Q: What does PBEsol give for a neutral vacant sulfur site (site 3 of 3) in Y8P3S4 [C2/m] (30-atom cell)?
A: The density of states within about 0.4 eV of the Fermi level is 0.412 states/eV per atom.

Task: estimate the PBEsol result for the Zr-Zn-Ga compound ZrZnGa2 [P4/mmm].
Answer: lattice constant a 4.045 Å, lattice constant c 3.964 Å, density 7.580 g/cm³, mean distance to the nearest neighbour 2.832 Å and mean distance from Zr to its 12 nearest neighbours 2.841 Å

Task: estimate the optB88-vdW result for ordered Zn0.6Hg0.4Se0.4Te0.6 [Imm2] (remark: doubtful: it includes the strain energy of another functional's geometry).
Answer: energy of formation -0.4 eV per atom

Q: What does AM05 give for a calcium-for-strontium substitution in Sr-Al-Sn compound Sr2Al3Sn [R-3m] (1 in 8) (remark: doubtful: it includes the strain energy of another functional's geometry)?
A: The substitution energy is 0.0 eV.

Q: What does PBEsol give for the (110) facet of Ti-Nb-Sn compound Ti2NbSn [Ama2] (4.3 Å film)?
A: The work function is 4.0 eV.

Task: estimate the r2SCAN+rVV10 result for Zr substituting for Hf (site 1 of 3) in Hf5RuZn4 [P4/mmm] (1 in 20).
Answer: substitution energy -0.2 eV

Task: estimate the PET-OMat-S (machine-learned potential) result for MnNiZnCd5 [Amm2].
Answer: volume 18 Å³ per atom

Q: What does HSE06 give for neutral antisite gallium on the zinc sublattice in Ca-La-Zn-Ga compound Ca2LaZn2Ga2 [R-3m] (28-atom cell)?
A: The density of states within about 0.4 eV of the Fermi level is 0.390 states/eV per atom.